compound, symmetry, system, method, result
Ag2SiSeTe2, Cmc21, -, DFT-HSE06, theoretical band gap 1.1 eV
ZrTa2Fe3, P4/mmm, spins ferromagnetic, DFT-PBEsol, electronic density of states near the Fermi level (within about 0.4 eV) 0.817 states/eV per atom; spin polarisation in the vicinity of the Fermi level 46.09 %; largest on-site spin moment 0.890 μ_B
YLuAl2O6, P-3m1, -, DFT-r2SCAN, E_form -3.6 eV per atom
V5MnFe4, P4/mmm, "+3% biaxial strain in the (001) plane, other dimensions held", DFT-PBEsol, mean NN distance 2.503 Å; shortest Fe–neighbor distance in the first coordination shell 2.501 Å; longest Fe bond length in the first coordination shell 2.514 Å